DFT results

Compound & Case & Method & Remark & ⁷¹Ga quadrupolar coupling constant C_Q [MHz] & EFG asymmetry parameter η \\
\hline
InGaZnO$_4$ (amorphous, quench rate = 3 K/ps) & Ga atom (bonded to 4 O; 3.50 Å from the defect) at an O vacancy (charge 0; the missing O was bonded to 1 In and 2 Ga; nearest metals Ga at 1.7 Å, In at 1.9 Å, Ga at 2.4 Å, In at 3.3 Å and Ga at 3.4 Å) & r2SCAN & such values missed their lab check; a learned potential made the glass & 16.1 & 0.16 \\